fluorinated monoclinic HfO2(-111), with 18.3 F per nm², Hf atom (bonded to 3 N and 5 C, and to F of the surface) of intact adsorbed HfCp(NMe2)3, coverage 0.76 per nm²; r²SCAN+rVV10 (remark: the surface is metastable, as it has a lower form; a bond of the surface opens); min. Hf-N bond distance 2.02 Å; longest Hf–N bond 2.32 Å; min. Hf-C bond distance 2.47 Å; longest Hf–C bond 2.58 Å; adsorbate–surface Hf–F bond length 2.38 Å; z coordinate relative to the highest non-hydrogen atom of the slab without adsorbate 2.8 Å
bare NiSi(010), in the setting Pnma, whose b is the shortest axis, Hf atom (bonded to 3 N and 5 C) of intact adsorbed HfCp(NMe2)3, coverage 0.44 per nm²; r²SCAN+rVV10 (remark: the thin slab distorts; the surface is metastable, as it has a lower form); min. Hf-N bond distance 2.03 Å; longest Hf–N bond 2.26 Å; min. Hf-C bond distance 2.54 Å; longest Hf–C bond 2.58 Å; z coordinate relative to the highest non-hydrogen atom of the slab without adsorbate 3.0 Å